At the EAM (force field) level, Co4PtNi8 [C2/m] shows a K0 of 187 GPa.

At the WC level, the point defect Y_La in perovskite LaNiO3 [R-3c, no. 167] (1 of 8 replaced) shows a DOS within ~0.4 eV of EF of 0.380 states/eV per atom, a spin polarization around the Fermi energy of -20.42 %, a net spin magnetic moment per cell of 3.874 Bohr magnetons and a maximum site-projected spin moment of 0.409 Bohr magnetons.

According to r²SCAN, Pd4Mg3Al intermetallic [Im-3m, no. 229] has an E_f of -0.8 eV per atom.

According to GGA-PBEsol, the point defect V_Li^0 in LiCuAl2Se4 (lithium copper aluminum selenide) [I-4, no. 82] (64 atoms per supercell) (remark: doubtful) has a net spin magnetic moment per cell of 0.328 Bohr magnetons and a maximum site-projected spin moment of 0.027 Bohr magnetons.

At the BLYP level, the point defect W_Ti (site 1 of 3) in Ti5Co3 intermetallic [P4/mmm, no. 123] (1 of 20 replaced) (remark: doubtful) shows a net spin magnetic moment per cell of 3.39 Bohr magnetons.

According to PET-MAD-S 1.6 (machine-learned potential), the point defect Li_i^0 in In6GaSb7 (indium gallium antimonide) [P1, no. 1] (28-atom cell, chemical potentials of the pure elements) has an energy of formation of -0.8 eV.

At the HSE level, SrAgAl6 intermetallic [P4/mmm, no. 123] shows a DOS within ~0.4 eV of EF of 0.247 states/eV per atom.

According to r²SCAN, LaCoAl [Pbcm] has an E_f of -0.3 eV per atom.

According to TPSS, a 2D slab of HfZr2TiS8 (hafnium zirconium titanium sulfide) [P2, no. 3] (1-layer) has an electron affinity (EA) of 5.5 eV.

According to vdW-DF-C09, the (11-20) surface of LaZrNi2Ge2 (lanthanum zirconium nickel germanide) [P-3m1, no. 164] (8.3 Å slab) has a DOS within ~0.2 eV of EF of 0.810 states/eV per atom.

According to PET-OMat-S (machine-learned potential), Ta5Mo2 [C2/m] (remark: without LO-TO splitting) has an ω_max(Γ) of 214 cm-1.

According to GGA-PBEsol, the (001) surface of YAgS2 (yttrium silver sulfide) [P-421m, no. 113] (8.2 Å slab) has a surface energy per unit area of 0.5 J/m2.

At the r²SCAN level, the point defect H_i^0 in Sr2PdGa3 intermetallic [P-6m2, no. 187] (24-atom cell, chemical potentials of the pure elements) shows an energy of formation of -0.3 eV.

According to HSE, the (010) surface of In2TeMoO8 [Cmmm] (10.4 Å film) (remark: doubtful: the cell's symmetry or starting geometry may have kept it from a lower structure) has a theoretical bandgap of 0.5 eV.

At the r2SCAN+D3(BJ) level, NbPtS2Se2 [Pm, no. 6] shows a DOS within ~0.2 eV of EF of 0.504 states/eV per atom.

At the MGGAC level, Mg2CdSn3O6 [P1] shows a theoretical max. energy gap near EF of 2.347 eV and a theoretical energy separation between the highest filled and lowest empty states of 2.347 eV.